Q: What does HSE06-D3(BJ)//r2SCAN+rVV10 give for the reaction SiCl4(g) + H* → SiCl3* + HCl(g) (exchange with a surface group; the two bonds swap partners) at a surface Si atom on H-terminated Si(110) (1.25 nm² cell) (remark: not checked against measurements)?
A: The Ea from the adsorbed state is 2.72 eV, the transition-state energy relative to the separated reactants is 2.31 eV, the barrier for the back reaction of the adsorbed products is 2.07 eV and the overall activation energy, largest rise from any state to a later one, with desorption included is 2.72 eV.

Task: estimate the ωB97M-V//r2SCAN+rVV10 with a CCSD(T) cluster correction result for the reaction O-H* + SiMe3(NC4H8) → O-SiMe2(NC4H8)* + CH4 (first ligand exchange) on α-cristobalite SiO2(101) surface with a single-silanol density of 4.9 nm⁻² (1.63 nm² cell) (remark: r2SCAN+rVV10 missed its lab check on barriers).
Answer: Ea from the adsorbed state 2.03 eV, transition-state energy relative to the separated reactants 1.01 eV and barrier for the back reaction of the adsorbed products 3.10 eV

Task: estimate the RPBE//r2SCAN+rVV10 result for the reaction Cl* + H* → HCl(g) (recombinative desorption) at two neighbouring rebonded atoms at a step's foot (Si-Cl and Ge-H) on otherwise clean, 2×1-reconstructed (001) face of silicon with rebonded steps of type SB (4.73 nm² cell) (remark: r2SCAN+rVV10 missed its lab check on barriers; a structure isn't fully relaxed; no saddle was found; the steps were kept buckled, though a level form with spins is lower in some methods).
Answer: reaction barrier 1.94 eV

Task: estimate the HSE06-D3(BJ)//r2SCAN+rVV10 result for the reaction PhSH → SPh* + H* (by S-H scission, opening one of the surface's Si-N bonds; PhSH = benzenethiol) on amorphous Si3N4 film surface with NH2 and NH site densities of 4.3 and 4.3 nm⁻², respectively (1.16 nm² cell) (remark: r2SCAN+rVV10 missed its lab check on barriers; a lower path may exist; its edge-sharing tetrahedra may be unusually reactive; one patch of a glass that a learned potential made; the slab has a lower form).
Answer: activation barrier relative to the adsorbed state 0.70 eV and transition-state energy relative to the separated reactants -0.27 eV